First-principles data

compound & system & theory & remark & result \\
\hline
an O vacancy near the interface of amorphous HfO2 on amorphous In3GaZn2O8 & 2.9 Å into the amorphous In3GaZn2O8 from interface 1, at a site bonded to 2 Ga + 2 In, Fermi level at the VBM of amorphous In3GaZn2O8, against O2 molecules & HISS & one site in one model; not checked against measurements & formation energy (charge 0) 3.95 eV \\
loss of one O atom from adsorbed CCCHCHO to the Cu(111) surface, leaving CHCHCC* and O* & - & rev-vdW-DF2 & not checked against measurements & reaction energy (each species adsorbed separately) 0.92 eV \\
3-atom Ti cluster supported on α-cristobalite SiO2(101) with a single-silanol density of 4.9 nm⁻² & lowest flat-lying form & r2SCAN+rVV10 & the flat form isn't level & shortest Ti-Ti distance within the cluster 2.51 Å; shortest distance to a surface O atom 2.02 Å; net Bader charge on the cluster 1.41 e; net Hirshfeld spin moment on the cluster 2.0 μB; adhesion energy against the free cluster frozen in this shape (positive if bound) 3.40 eV \\
CH3NH2 adsorbed on Si-terminated tetragonal MoSi2(112) & - & optB88-vdW//rev-vdW-DF2 & the same calculation in rev-vdW-DF2 missed its lab check & adsorption energy (negative if bound) -1.24 eV; formation energy (against CH4(g), NH3(g) and H2(g)) -0.21 eV \\